First-principles data

Formula  Symmetry  Theory  VB1–VB2 splitting [eV]
InVO4  Cmcm  r2SCAN  0.06
SnSbF5  Cc  r2SCAN  0.37